Relaxed structures from a DFT study of Ga on Al's site at the Sb core of the 30° Shockley partial in AlSb (F-43m)

They can include metastable forms and reference structures, such as a clean host or a free molecule. Learned potentials proposed many of the starting structures, and made any amorphous part.

The defect in the dipole's cell (Al287GaSb288), relaxed in r2SCAN:
576
Lattice="23.3494 -21.4254 1.0394 22.1577 21.4254 -0.9375 0 0 17.4789" pbc="T T T"
Sb 13.612 10.251 -0.4
Al 16.155 11.132 -0.263
Al 31.298 11.142 -0.33
Sb 18.73 6.685 -0.212
Sb 26.31 6.669 -0.179
Al 21.26 7.564 -0.176
Al 28.825 7.555 -0.238
Sb 21.23 10.238 -0.19
Sb 28.793 10.228 -0.242
Al 23.756 11.123 -0.185
Sb 16.183 13.814 -0.234
Al 18.723 14.699 -0.156
Al 26.275 14.688 -0.18
Al 18.801 4.012 -0.139
Al 26.385 3.996 -0.118
Sb 23.756 13.798 -0.146
Sb 18.791 17.375 -0.063
Sb 26.299 17.364 -0.096
Al 24 0.434 0.04
Al 16.572 0.456 0.047
Al 21.329 18.283 -0.037
Sb 14.118 -0.491 0.136
Al 14.136 -3.174 0.3
Al 29.27 -3.117 0.253
Sb 31.912 -7.559 0.422
Sb 34.464 -3.908 0.416
Ga 11.689 -6.871 0.503
Al 34.444 -6.612 0.524
Sb 11.707 -4.25 0.509
Sb 9.149 -7.629 0.638
Al 6.643 -3.151 0.772
Al 37.026 -3.064 0.91
Sb 6.698 -0.458 0.932
Al 4.249 0.486 1.045
Sb 44.9 -0.461 1.166
Al 42.401 0.448 1.232
Sb 4.609 3.143 1.32
Sb 37.194 -0.404 1.367
Al 7.177 4.012 1.394
Sb 7.238 6.692 1.495
Al 37.578 4.08 1.616
Sb 37.619 6.742 1.656
Al 9.79 7.55 1.701
Sb 12.44 3.073 1.825
Sb 35.072 3.258 1.809
Al 32.586 7.618 1.804
Sb 32.567 10.278 1.83
Al 12.344 11.174 1.761
Sb 14.911 6.683 1.868
Sb 30.094 6.678 1.938
Sb 17.43 10.247 1.935
Sb 10.439 -0.675 1.997
Al 14.968 4.006 1.952
Al 30.159 4.002 2.004
Sb 22.526 6.672 2.017
Al 17.448 7.57 1.96
Al 25.048 7.556 2.007
Sb 25.014 10.23 1.995
Al 19.964 11.13 1.992
Al 27.532 11.114 1.951
Sb 19.979 13.807 2.031
Sb 27.526 13.785 1.985
Al 22.507 14.698 2.049
Sb 32.741 -0.452 2.119
Sb 20.076 3.115 2.068
Sb 27.653 3.107 2.069
Al 22.599 3.999 2.081
Sb 22.56 17.374 2.142
Al 25.083 18.281 2.117
Sb 25.302 -0.459 2.219
Al 20.238 0.447 2.244
Al 27.813 0.434 2.181
Sb 17.73 -0.449 2.292
Al 12.822 0.447 2.253
Sb 20.401 -18.297 2.395
Al 22.92 -17.39 2.358
Sb 22.991 -14.714 2.441
Al 22.99 -6.688 2.449
Sb 22.928 -4.015 2.375
Al 17.877 -3.122 2.404
Al 25.45 -3.129 2.381
Al 17.972 -13.805 2.506
Al 25.519 -13.823 2.452
Sb 17.976 -11.134 2.533
Sb 25.546 -11.146 2.483
Al 28.078 -10.259 2.53
Al 20.493 -10.248 2.484
Sb 20.469 -7.575 2.466
Sb 28.072 -7.582 2.5
Al 15.418 -6.705 2.547
Sb 15.376 -4.03 2.499
Sb 30.564 -4.01 2.48
Al 33.091 -3.076 2.532
Al 30.605 -6.687 2.582
Al 10.399 -3.29 2.62
Al 35.055 0.719 2.62
Sb 33.166 -11.178 2.69
Al 12.933 -10.287 2.67
Sb 12.918 -7.624 2.703
Sb 35.716 -7.554 2.741
Al 7.881 -6.756 2.837
Sb 7.885 -4.093 2.906
Al 38.266 -6.699 2.98
Al 8.164 0.456 3.001
Sb 38.325 -4.02 3.07
Al 40.887 -3.142 3.17
Sb 3.081 -0.461 3.237
Al 0.588 0.458 3.301
Sb 41.152 -0.473 3.398
Al 38.654 0.401 3.503
Sb 8.502 3.082 3.562
Sb 38.802 3.102 3.751
Al 11.079 3.912 3.943
Sb 11.075 6.617 3.916
Al 36.365 7.612 3.86
Al 33.868 4.179 4.005
Sb 33.828 6.818 3.996
Al 13.61 7.555 4.029
Sb 13.612 10.25 3.971
Al 31.309 11.138 4.036
Al 28.833 7.566 4.128
Sb 28.797 10.238 4.126
Al 16.152 11.138 4.109
Sb 16.174 13.822 4.14
Sb 16.256 3.114 4.178
Sb 31.425 3.107 4.176
Al 18.792 4.002 4.234
Al 26.387 3.997 4.248
Sb 18.724 6.677 4.16
Sb 26.319 6.671 4.188
Al 21.255 7.561 4.195
Sb 21.231 10.237 4.178
Al 23.757 11.125 4.184
Sb 23.768 13.803 4.221
Al 18.714 14.7 4.219
Al 26.29 14.695 4.187
Al 31.52 0.41 4.329
Sb 23.875 3.108 4.275
Sb 18.772 17.377 4.319
Sb 26.342 17.376 4.27
Al 21.308 18.281 4.339
Sb 21.536 -0.454 4.417
Sb 29.02 -0.461 4.411
Al 16.408 0.45 4.445
Al 24.04 0.438 4.396
Sb 24.165 -18.289 4.538
Al 19.145 -17.399 4.597
Al 26.701 -17.385 4.552
Sb 26.78 -14.709 4.641
Al 21.73 -13.822 4.634
Sb 24.257 -7.58 4.643
Sb 19.149 -4.019 4.585
Sb 26.73 -4.023 4.589
Al 21.66 -3.125 4.552
Al 29.256 -3.123 4.63
Sb 13.879 -0.469 4.563
Sb 19.213 -14.719 4.674
Al 29.32 -13.823 4.709
Sb 21.749 -11.145 4.666
Sb 29.359 -11.14 4.729
Al 16.718 -10.254 4.729
Al 24.273 -10.255 4.664
Sb 16.694 -7.585 4.718
Al 19.206 -6.691 4.653
Al 26.786 -6.697 4.671
Al 14.098 -3.14 4.674
Sb 14.212 -11.157 4.825
Al 31.9 -10.251 4.849
Sb 31.916 -7.556 4.791
Sb 34.483 -3.906 4.781
Al 11.623 -6.694 4.872
Al 34.451 -6.611 4.89
Sb 11.59 -3.998 4.893
Sb 9.129 -7.619 5.011
Al 6.708 -3.156 5.137
Sb 6.976 -0.473 5.242
Al 35.116 0.718 5.232
Al 37.067 -3.098 5.259
Al 4.446 0.455 5.375
Sb 44.82 -0.461 5.561
Al 42.322 0.45 5.639
Sb 37.431 -0.472 5.715
Sb 4.639 3.128 5.679
Al 7.196 4.003 5.743
Sb 7.249 6.686 5.852
Al 37.605 4.083 5.955
Sb 37.627 6.744 6.024
Sb 35.116 3.235 6.133
Al 9.795 7.55 6.064
Al 12.344 11.176 6.13
Sb 12.4 3.049 6.218
Sb 14.899 6.665 6.242
Al 32.579 7.628 6.207
Sb 32.565 10.286 6.214
Al 14.946 3.982 6.331
Al 30.148 4.007 6.341
Sb 30.087 6.683 6.307
Al 17.439 7.559 6.329
Sb 17.427 10.239 6.302
Al 27.531 11.109 6.322
Sb 20.082 3.115 6.435
Sb 27.644 3.107 6.439
Al 22.604 3.999 6.45
Sb 22.529 6.672 6.385
Al 25.05 7.554 6.373
Sb 25.012 10.227 6.365
Al 19.962 11.124 6.36
Sb 19.982 13.801 6.396
Sb 27.516 13.779 6.362
Al 22.51 14.697 6.413
Sb 32.961 -0.392 6.472
Sb 22.568 17.374 6.5
Al 25.092 18.286 6.471
Sb 17.761 -0.455 6.593
Sb 25.27 -0.463 6.611
Al 20.26 0.447 6.576
Al 27.77 0.434 6.582
Al 22.908 -17.389 6.732
Sb 20.384 -18.295 6.77
Sb 22.986 -14.712 6.813
Al 25.513 -13.814 6.824
Sb 20.466 -7.574 6.842
Al 22.987 -6.69 6.823
Sb 15.379 -4.038 6.84
Sb 22.924 -4.017 6.752
Sb 30.59 -3.988 6.844
Al 17.879 -3.127 6.758
Al 25.444 -3.132 6.755
Al 12.665 0.429 6.805
Al 17.977 -13.802 6.873
Sb 17.977 -11.131 6.907
Sb 25.547 -11.138 6.852
Al 28.081 -10.251 6.902
Al 20.493 -10.247 6.857
Sb 28.081 -7.571 6.87
Al 15.425 -6.711 6.905
Al 30.617 -6.671 6.949
Al 33.122 -3.041 6.889
Al 12.934 -10.292 7.009
Sb 12.923 -7.63 7.001
Sb 33.168 -11.179 7.057
Sb 35.712 -7.552 7.113
Al 7.868 -6.768 7.22
Al 10.373 -3.28 7.196
Sb 7.863 -4.107 7.313
Al 38.259 -6.694 7.362
Sb 38.306 -4.014 7.468
Sb 3.126 -0.454 7.529
Al 40.866 -3.132 7.553
Al 0.627 0.459 7.616
Al 8.002 0.486 7.557
Sb 10.37 -0.662 7.81
Sb 41.057 -0.456 7.821
Al 38.552 0.476 7.964
Sb 8.463 3.114 7.954
Sb 38.785 3.15 8.136
Al 36.362 7.617 8.227
Al 11.056 3.928 8.325
Al 33.867 4.056 8.347
Sb 11.066 6.627 8.289
Sb 13.612 10.252 8.34
Sb 33.853 6.728 8.354
Al 13.605 7.558 8.399
Al 31.293 11.138 8.409
Sb 16.276 3.114 8.544
Sb 31.391 3.134 8.534
Sb 18.73 6.685 8.528
Al 28.825 7.553 8.501
Sb 21.23 10.238 8.549
Sb 28.79 10.225 8.497
Al 16.155 11.133 8.477
Sb 16.184 13.814 8.505
Al 31.607 0.471 8.615
Sb 23.87 3.105 8.648
Al 18.801 4.013 8.6
Al 26.385 3.996 8.621
Sb 26.31 6.668 8.561
Al 21.26 7.564 8.563
Al 23.755 11.123 8.554
Sb 23.755 13.798 8.593
Al 18.723 14.699 8.583
Al 26.273 14.688 8.56
Sb 26.298 17.363 8.643
Sb 29.098 -0.451 8.745
Sb 18.791 17.375 8.676
Al 21.33 18.283 8.703
Sb 21.488 -0.453 8.798
Al 24 0.433 8.779
Al 16.573 0.458 8.787
Sb 24.175 -18.289 8.897
Al 26.712 -17.387 8.908
Al 21.646 -3.124 8.923
Sb 14.118 -0.488 8.875
Al 19.145 -17.393 8.976
Sb 19.212 -14.714 9.046
Sb 26.785 -14.711 9
Al 21.73 -13.82 9.007
Sb 21.753 -11.143 9.037
Al 24.277 -10.253 9.035
Sb 24.264 -7.577 9.012
Al 19.194 -6.688 9.025
Al 26.793 -6.69 9.039
Sb 19.132 -4.014 8.957
Sb 26.741 -4.015 8.956
Al 14.142 -3.17 9.039
Al 29.27 -3.117 8.993
Al 29.326 -13.834 9.072
Sb 29.36 -11.149 9.096
Al 16.706 -10.254 9.1
Sb 16.679 -7.581 9.093
Sb 14.19 -11.137 9.197
Al 31.899 -10.255 9.217
Sb 31.911 -7.559 9.161
Al 11.686 -6.869 9.239
Sb 11.712 -4.239 9.248
Sb 34.464 -3.908 9.156
Al 34.444 -6.612 9.263
Sb 9.136 -7.632 9.381
Al 6.643 -3.151 9.512
Al 37.026 -3.064 9.65
Sb 6.697 -0.457 9.671
Al 4.249 0.486 9.784
Sb 44.9 -0.462 9.905
Al 42.401 0.448 9.971
Sb 37.194 -0.404 10.106
Sb 4.609 3.143 10.059
Al 7.177 4.013 10.133
Sb 7.238 6.692 10.234
Al 37.578 4.08 10.356
Sb 37.619 6.743 10.395
Al 9.789 7.55 10.441
Sb 35.072 3.258 10.548
Al 32.586 7.618 10.544
Al 12.344 11.174 10.5
Sb 12.44 3.074 10.565
Sb 14.911 6.684 10.607
Sb 32.567 10.279 10.57
Sb 10.437 -0.67 10.736
Al 14.968 4.006 10.692
Al 30.159 4.001 10.743
Sb 30.094 6.678 10.678
Al 17.448 7.57 10.699
Al 25.048 7.556 10.746
Sb 17.43 10.247 10.675
Sb 25.013 10.229 10.735
Al 19.964 11.13 10.732
Al 27.531 11.113 10.691
Sb 27.521 13.785 10.726
Sb 20.076 3.115 10.808
Sb 27.653 3.106 10.809
Al 22.599 3.999 10.821
Sb 22.526 6.672 10.756
Sb 19.979 13.807 10.771
Al 22.507 14.698 10.789
Sb 32.741 -0.452 10.859
Al 27.813 0.434 10.92
Sb 22.56 17.374 10.881
Al 25.083 18.281 10.856
Sb 25.302 -0.459 10.959
Sb 17.73 -0.45 11.032
Al 12.821 0.448 10.993
Al 20.238 0.447 10.983
Sb 20.401 -18.297 11.135
Al 22.92 -17.39 11.098
Sb 22.928 -4.015 11.115
Al 17.877 -3.122 11.144
Al 25.45 -3.129 11.12
Sb 22.991 -14.714 11.181
Al 17.971 -13.805 11.245
Al 25.519 -13.823 11.191
Sb 25.546 -11.146 11.222
Al 20.492 -10.248 11.223
Sb 20.468 -7.575 11.206
Sb 28.072 -7.582 11.24
Al 22.989 -6.688 11.188
Sb 15.376 -4.031 11.239
Sb 30.564 -4.01 11.22
Sb 17.976 -11.134 11.273
Al 28.078 -10.26 11.27
Al 15.419 -6.707 11.291
Al 30.605 -6.687 11.321
Al 33.091 -3.076 11.272
Sb 33.166 -11.178 11.429
Al 12.934 -10.289 11.415
Al 10.399 -3.284 11.359
Al 35.055 0.719 11.359
Sb 12.92 -7.626 11.454
Sb 35.716 -7.554 11.48
Al 7.873 -6.757 11.58
Sb 7.886 -4.093 11.644
Al 38.266 -6.699 11.719
Al 8.163 0.458 11.741
Sb 38.325 -4.02 11.809
Al 40.887 -3.142 11.909
Sb 3.081 -0.461 11.977
Al 0.588 0.458 12.04
Sb 41.152 -0.473 12.137
Al 38.654 0.4 12.242
Sb 8.501 3.084 12.302
Sb 38.802 3.102 12.49
Al 36.365 7.611 12.601
Al 11.078 3.912 12.683
Al 33.868 4.178 12.744
Sb 11.075 6.617 12.656
Sb 33.828 6.817 12.735
Sb 13.612 10.25 12.711
Al 13.609 7.555 12.768
Al 16.152 11.138 12.849
Al 31.309 11.138 12.775
Sb 16.256 3.113 12.918
Sb 31.425 3.106 12.915
Sb 18.724 6.677 12.899
Sb 26.319 6.671 12.928
Al 21.255 7.561 12.934
Al 28.833 7.566 12.867
Sb 21.231 10.237 12.918
Sb 28.797 10.238 12.865
Al 23.757 11.125 12.924
Sb 16.173 13.822 12.88
Al 26.29 14.695 12.93
Sb 23.875 3.108 13.014
Al 18.791 4.002 12.974
Al 26.386 3.997 12.988
Sb 23.768 13.803 12.962
Al 18.714 14.7 12.959
Sb 26.341 17.376 13.009
Al 24.04 0.438 13.135
Al 31.52 0.41 13.068
Sb 18.772 17.377 13.058
Al 21.308 18.281 13.079
Sb 21.536 -0.454 13.156
Sb 29.02 -0.461 13.151
Al 16.407 0.45 13.184
Sb 24.165 -18.289 13.277
Al 19.145 -17.399 13.336
Al 26.701 -17.385 13.292
Sb 19.149 -4.018 13.325
Sb 26.73 -4.023 13.328
Al 21.66 -3.125 13.291
Sb 13.879 -0.47 13.302
Sb 19.213 -14.719 13.413
Sb 26.78 -14.709 13.38
Al 21.73 -13.822 13.374
Al 29.32 -13.823 13.449
Sb 21.749 -11.145 13.405
Al 24.274 -10.255 13.403
Sb 24.257 -7.58 13.382
Al 19.207 -6.691 13.393
Al 26.787 -6.697 13.41
Al 14.098 -3.14 13.414
Al 29.256 -3.123 13.37
Sb 29.359 -11.14 13.468
Al 16.719 -10.254 13.47
Sb 16.694 -7.585 13.461
Sb 31.916 -7.556 13.53
Sb 34.483 -3.906 13.52
Sb 14.213 -11.157 13.568
Al 31.9 -10.251 13.588
Al 11.623 -6.695 13.622
Al 34.451 -6.611 13.629
Sb 11.59 -3.998 13.632
Sb 9.129 -7.619 13.75
Al 6.708 -3.156 13.875
Al 37.067 -3.098 13.998
Sb 6.976 -0.473 13.981
Al 35.116 0.718 13.971
Al 4.447 0.455 14.115
Sb 44.821 -0.461 14.301
Al 42.322 0.45 14.378
Sb 4.639 3.128 14.419
Sb 37.431 -0.472 14.454
Al 7.196 4.003 14.483
Sb 7.249 6.686 14.592
Al 37.605 4.082 14.695
Sb 37.628 6.743 14.764
Al 9.795 7.55 14.803
Sb 35.116 3.235 14.872
Al 32.579 7.628 14.947
Al 12.344 11.176 14.87
Sb 12.399 3.047 14.958
Sb 14.898 6.665 14.982
Sb 30.087 6.683 15.047
Sb 17.427 10.239 15.042
Sb 32.564 10.286 14.953
Al 14.945 3.981 15.07
Al 30.148 4.007 15.081
Sb 22.529 6.672 15.124
Al 17.439 7.559 15.069
Al 25.05 7.555 15.112
Sb 25.013 10.228 15.104
Al 19.962 11.124 15.1
Al 27.531 11.109 15.062
Sb 19.982 13.801 15.136
Sb 27.519 13.779 15.104
Sb 32.961 -0.392 15.211
Sb 20.082 3.115 15.175
Sb 27.644 3.107 15.179
Al 22.604 3.999 15.189
Al 22.51 14.697 15.154
Sb 22.568 17.374 15.239
Al 25.092 18.286 15.21
Sb 17.76 -0.455 15.333
Al 20.26 0.447 15.316
Al 27.77 0.434 15.322
Sb 25.27 -0.462 15.351
Sb 20.384 -18.296 15.509
Al 22.908 -17.389 15.472
Sb 22.924 -4.017 15.491
Al 17.878 -3.127 15.498
Al 25.445 -3.131 15.494
Al 12.665 0.428 15.545
Sb 22.986 -14.712 15.552
Al 17.978 -13.802 15.612
Al 25.513 -13.814 15.563
Sb 17.978 -11.132 15.647
Sb 25.547 -11.138 15.591
Al 28.081 -10.251 15.642
Al 20.494 -10.247 15.596
Sb 20.467 -7.574 15.582
Sb 28.082 -7.571 15.609
Al 15.421 -6.711 15.648
Al 22.988 -6.69 15.562
Sb 15.378 -4.038 15.581
Sb 30.59 -3.988 15.584
Al 33.122 -3.041 15.629
Al 30.617 -6.671 15.688
Sb 33.168 -11.179 15.797
Al 12.932 -10.292 15.753
Sb 12.918 -7.63 15.754
Sb 35.712 -7.552 15.853
Al 10.373 -3.285 15.935
Al 7.873 -6.767 15.96
Al 38.259 -6.695 16.101
Sb 7.862 -4.107 16.051
Sb 38.306 -4.014 16.208
Al 40.866 -3.132 16.292
Sb 3.126 -0.454 16.269
Al 8.005 0.484 16.297
Al 0.627 0.459 16.355
Sb 10.371 -0.667 16.55
Sb 41.058 -0.456 16.561
Al 38.552 0.475 16.703
Sb 8.464 3.113 16.693
Sb 38.785 3.15 16.875
Sb 11.065 6.627 17.029
Al 36.362 7.615 16.967
Al 11.056 3.927 17.064
Al 33.867 4.056 17.087
Sb 33.852 6.728 17.093
Al 13.605 7.557 17.138
Sb 16.276 3.114 17.284
Sb 31.391 3.134 17.273
Al 31.607 0.471 17.355
Sb 23.871 3.106 17.387
Sb 21.488 -0.452 17.538
Sb 29.098 -0.451 17.485
Sb 24.175 -18.29 17.637
Al 26.712 -17.388 17.647
Al 19.145 -17.393 17.715
Sb 26.784 -14.711 17.74
Al 21.73 -13.82 17.746
Sb 19.132 -4.013 17.696
Sb 26.741 -4.015 17.695
Al 21.646 -3.123 17.662
Sb 19.212 -14.715 17.786
Al 29.326 -13.834 17.811
Sb 21.754 -11.143 17.776
Sb 29.36 -11.149 17.835
Al 16.707 -10.255 17.84
Al 24.277 -10.253 17.775
Sb 16.68 -7.582 17.832
Sb 24.265 -7.577 17.752
Al 19.195 -6.688 17.764
Al 26.793 -6.69 17.779
Sb 14.191 -11.139 17.936
Al 31.899 -10.255 17.956
